Computed values

A pair made of Mg incorporated on the Si sublattice and B incorporated on the Si sublattice in 4H-silicon carbide (4H polytype, charge 0, spin 3/2, on the quasi-cubic site of Si and the quasi-cubic site of Si, about C1 symmetry, nucleus: C with 3 Si at 1.85 to 1.87 Å and 1 Mg at 2.15 Å, 3.63 Å from the atom with the most spin) was studied in DD-PBE0 on HSE06 geometries (remark: the ground state is unsure), where its isotropic ¹³C hyperfine coupling a equals 10.1 MHz, its axial ¹³C hyperfine coupling b (A∥ = a + 2b) equals 11.6 MHz and its net spin on the atom (in its Voronoi cell) equals 0.371 electrons. Within PBEsol on HSE06 geometries, a Se substitutional in cubic diamond (carbon) (charge +1, spin 1/2, about Cs symmetry, nucleus: C with 4 C at 1.54 to 1.57 Å, 2.93 Å from the atom with the most spin) is found to have an isotropic ¹³C hyperfine coupling a of 39.3 MHz, an axial ¹³C hyperfine coupling b (A∥ = a + 2b) of 0.96 MHz and a net spin on the atom (in its Voronoi cell) of 0.013 electrons. A pair made of C incorporated on the N sublattice and C incorporated on the N sublattice in h-boron nitride (at the measured lattice, charge +1, spin 1/2, about C2v symmetry, nucleus: C with 3 B at 1.51 to 1.54 Å, part of the defect and with the most spin, mean of 2 alike) was studied in DD-PBE0 on HSE06 geometries, where its isotropic ¹³C hyperfine coupling a equals 13.3 MHz, its axial ¹³C hyperfine coupling b (A∥ = a + 2b) equals 24.1 MHz and its net spin on the atom (in its Voronoi cell) equals 0.277 electrons.